Calculated properties

1. L10 NiFe: MEAM (force field) energy relative to the CsCl type structure -74.17 meV/atom
2. RuV (No. 74): MS2 (remark: doubtful: it includes the strain energy of another functional's geometry) energy relative to the CsCl type structure 0.73 meV/atom